DFT results

We ran r²SCAN on Rb3As2Cl9 in P63/mmc, hexagonal and found that its bulk modulus is 15 GPa.
When ZnSiP2 in Pna21, orthorhombic is calculated with HSE06 with spin-orbit coupling where it matters, averaged at 300 K, over all directions, the HSE06 mean hole effective mass mh* is 0.54 mₑ. Experimentally, ZnSiP2 (I-42d) has a hole mass of 0.4 m_e (300 K, Hall effect).
We ran r²SCAN on Ba2Ta2O7 in Fd-3m and found that its calculated direct gap Eg^dir is 1.47 eV.
We ran r2SCAN+rVV10 on Rb2SrCa6 in P-3m1, trigonal and found that its theoretical density is 1.82 g/cc, its E_compound − E_competing phases is 79 meV/atom, its cohesive energy of the solid is 1.80 eV per atom and its D(EF) is 0.73 per eV per atom.